## the second transition state in the aqueous cleavage of the Si-O bond of Si(CH2SiH3)(OH)2-OSiH3 (a cluster model of a low-k film or a silane's monolayer) by water, 3 further explicit waters, in pure water, associative path; at this point: Si-O breaks and H transfer
B3LYP-D4/C-PCM results
r(Si–O_leaving): 1.896 Å
imaginary frequency magnitude: 224 1/cm

## conversion of adsorbed cyclo[CCCHCHCH] to adsorbed CCHCHCHC on CoAl(110) terminated by both Al and Co
optB88-vdW//rev-vdW-DF2 results
remark: the same calculation in rev-vdW-DF2 missed its lab check
intrinsic activation energy of the surface step, from the adsorbed reactant: 0.48 eV

## SF6 adsorbed on the bare (111) facet of Rh, associative (non-dissociative) adsorption at 1.01 nm⁻²
r²SCAN+rVV10 results
remark: this method missed its lab check; at best metastable, as a reacted form is lower in r2SCAN+rVV10
electronic adsorption energy ΔE_ads, exothermic negative: -0.32 eV

## Ti vacancy in a stack of monoclinic HfO2(001) between Ti3AlC(001) electrodes, in the outermost electrode layer at interface 1, site coordinated by 4 Al, 1 C and 1 O, areal density 7.5×10¹³ cm⁻²
GGA-PBEsol results
remark: one site in one model; includes another atom's leaving its site; another form of the defect shifts it differently; the oxide holds a little charge at the Fermi level; only its sign was checked against measurements
change in the barrier to electrons at the gate electrode (positive when the effective work function goes up): 0.01 eV